Crystal & Space group & Case & Theory & Result \\
\hline
RuCuAl4 & R-3m & Cd substituting for Al (4-fold site), 1 in 16 & DFT (PBEsol) & N(E) within ~0.4 eV of EF 0.403 states/eV per atom \\
Co4Ni2PtCu5 & Pmm2, orthorhombic & - & r2SCAN meta-GGA & N(E) within ~0.4 eV of EF 0.767 states/eV per atom; spin polarization near the Fermi level -56.88 %; largest atomic spin magnetic moment 2.013 μ_B \\
Be2YNbSi2 & P-3m1 & neutral Y vacancy, 24-atom cell & RPBE & N(E) within ~0.4 eV of EF 0.327 states/eV per atom \\
TaNbC2 & Pmma, orthorhombic & - & DFT (PBE) & N(E) within ~0.4 eV of EF 0.406 states/eV per atom \\